Computed values

Formula	Space group	Functional	Result
Ag2BeSnSe4	I-42m	r2SCAN+rVV10	formation energy -0.40 eV per atom
Hf4CuGe4 (20-1)	C2/m	DFT-r2SCAN	work function 4.26 eV